Calculated properties

- Al(CH₃)₂F* on Pt(111): detailed balance with unit sticking on RPBE//rev-vdW-DF2 (remark: the same calculation in rev-vdW-DF2 missed its lab check on binding energies; a bond is so stretched that an adsorbate may be little more than its pieces) log₁₀ of the desorption rate coefficient in s⁻¹ at 200 °C 7.7, log₁₀ of the desorption rate coefficient in s⁻¹ at 300 °C 9.5, log₁₀ of the desorption rate coefficient in s⁻¹ at 400 °C 10.7
- Si2Cl6 adsorbed on Sc/Si-terminated ScSi(010) (axes c < a < b): detailed balance with unit sticking on RPBE//rev-vdW-DF2 (remark: the same calculation in rev-vdW-DF2 missed its lab check on binding energies; some starts fell apart, so it may be short-lived) log₁₀ of the desorption rate coefficient in s⁻¹ at 200 °C -5.7, log₁₀ of the desorption rate coefficient in s⁻¹ at 300 °C -1.8, log₁₀ of the desorption rate coefficient in s⁻¹ at 400 °C 0.9
- cyclo[C(CH2CH3)CH2CH2CH2CH] adsorbed on Al-terminated Ni2Al3(10-11): detailed balance with unit sticking on optB88-vdW//rev-vdW-DF2 (remark: the same calculation in rev-vdW-DF2 missed its lab check on binding energies) log₁₀ of the desorption rate coefficient in s⁻¹ at 200 °C 0.5, log₁₀ of the desorption rate coefficient in s⁻¹ at 300 °C 3.5, log₁₀ of the desorption rate coefficient in s⁻¹ at 400 °C 5.6
- SiCl3F adsorbed on Si-terminated ZrSi2(021) (axes c < a < b): detailed balance with unit sticking on rev-vdW-DF2 (remark: this method missed its lab check on binding energies) log₁₀ of the desorption rate coefficient in s⁻¹ at 200 °C 12.9, log₁₀ of the desorption rate coefficient in s⁻¹ at 300 °C 13.4, log₁₀ of the desorption rate coefficient in s⁻¹ at 400 °C 13.7
- P(CH3)3 adsorbed on Al/Cu-terminated θ-CuAl2(101): detailed balance with unit sticking on RPBE//rev-vdW-DF2 (remark: the same calculation in rev-vdW-DF2 missed its lab check on binding energies) log₁₀ of the desorption rate coefficient in s⁻¹ at 200 °C 12.3, log₁₀ of the desorption rate coefficient in s⁻¹ at 300 °C 13.0, log₁₀ of the desorption rate coefficient in s⁻¹ at 400 °C 13.4
- Mo(C6H6)2 adsorbed on Mo/Si-terminated tetragonal MoSi2(110): detailed balance with unit sticking on optB88-vdW//rev-vdW-DF2 (remark: the same calculation in rev-vdW-DF2 missed its lab check on binding energies) log₁₀ of the desorption rate coefficient in s⁻¹ at 200 °C 6.4, log₁₀ of the desorption rate coefficient in s⁻¹ at 300 °C 8.1, log₁₀ of the desorption rate coefficient in s⁻¹ at 400 °C 9.2
- adsorbed NiCl₂ on Ni–Si-terminated NiSi(010) (lattice constants ordered b < a < c): detailed balance with unit sticking on optB88-vdW//rev-vdW-DF2 (remark: the same calculation in rev-vdW-DF2 missed its lab check on binding energies; some starts fell apart, so it may be short-lived) log₁₀ of the desorption rate coefficient in s⁻¹ at 200 °C -21.6, log₁₀ of the desorption rate coefficient in s⁻¹ at 300 °C -14.9, log₁₀ of the desorption rate coefficient in s⁻¹ at 400 °C -10.2
- NHNH* on Rh(100): detailed balance with unit sticking on optB88-vdW//rev-vdW-DF2 (remark: the same calculation in rev-vdW-DF2 missed its lab check on binding energies) log₁₀ of the desorption rate coefficient in s⁻¹ at 200 °C -13.8, log₁₀ of the desorption rate coefficient in s⁻¹ at 300 °C -8.3, log₁₀ of the desorption rate coefficient in s⁻¹ at 400 °C -4.5
- SiI3CH3 adsorbed on Si-terminated Mo5Si3(110): detailed balance with unit sticking on optB88-vdW//rev-vdW-DF2 (remark: the same calculation in rev-vdW-DF2 missed its lab check on binding energies) log₁₀ of the desorption rate coefficient in s⁻¹ at 200 °C 8.3, log₁₀ of the desorption rate coefficient in s⁻¹ at 300 °C 9.8, log₁₀ of the desorption rate coefficient in s⁻¹ at 400 °C 10.9
- C₆H₆ adsorbed on the Si/Ti-terminated Ti₅Si₃(0001) surface: detailed balance with unit sticking on rev-vdW-DF2 (remark: this method missed its lab check on binding energies; the program warned about an electronic state) log₁₀ of the desorption rate coefficient in s⁻¹ at 200 °C -3.7, log₁₀ of the desorption rate coefficient in s⁻¹ at 300 °C -0.1, log₁₀ of the desorption rate coefficient in s⁻¹ at 400 °C 2.3
- C2H6 adsorbed on Al/Cu-terminated η2-CuAl(001) (axes b < c < a): detailed balance with unit sticking on rev-vdW-DF2 (remark: this method missed its lab check on binding energies) log₁₀ of the desorption rate coefficient in s⁻¹ at 200 °C 11.7, log₁₀ of the desorption rate coefficient in s⁻¹ at 300 °C 11.9, log₁₀ of the desorption rate coefficient in s⁻¹ at 400 °C 12.1
- Ir(cod)Cp adsorbed on Ir(100), cod: 1,5-cyclooctadiene: detailed balance with unit sticking on r2SCAN+rVV10//rev-vdW-DF2 (remark: the same calculation in rev-vdW-DF2 missed its lab check on binding energies) log₁₀ of the desorption rate coefficient in s⁻¹ at 200 °C -5.7, log₁₀ of the desorption rate coefficient in s⁻¹ at 300 °C -1.7, log₁₀ of the desorption rate coefficient in s⁻¹ at 400 °C 1.1
- Al(CH₃)₂(N(CH₃)₂) adsorbed on Al-terminated D0₂₃-ZrAl₃(110): detailed balance with unit sticking on r2SCAN+rVV10//rev-vdW-DF2 (remark: the same calculation in rev-vdW-DF2 missed its lab check on binding energies; some starts fell apart, so it may be short-lived) log₁₀ of the desorption rate coefficient in s⁻¹ at 200 °C -3.3, log₁₀ of the desorption rate coefficient in s⁻¹ at 300 °C 0.7, log₁₀ of the desorption rate coefficient in s⁻¹ at 400 °C 3.4
- HMe-amd adsorbed on Al-terminated NiAl(100), HMe-amd: N,N'-dimethylacetamidine: detailed balance with unit sticking on r2SCAN+rVV10//rev-vdW-DF2 (remark: the same calculation in rev-vdW-DF2 missed its lab check on binding energies) log₁₀ of the desorption rate coefficient in s⁻¹ at 200 °C -16.0, log₁₀ of the desorption rate coefficient in s⁻¹ at 300 °C -9.7, log₁₀ of the desorption rate coefficient in s⁻¹ at 400 °C -5.3
- CH₂CHCHCO adsorbed on the Al/Ru-terminated RuAl(110) surface: detailed balance with unit sticking on RPBE//rev-vdW-DF2 (remark: the same calculation in rev-vdW-DF2 missed its lab check on binding energies) log₁₀ of the desorption rate coefficient in s⁻¹ at 200 °C 5.6, log₁₀ of the desorption rate coefficient in s⁻¹ at 300 °C 8.0, log₁₀ of the desorption rate coefficient in s⁻¹ at 400 °C 9.7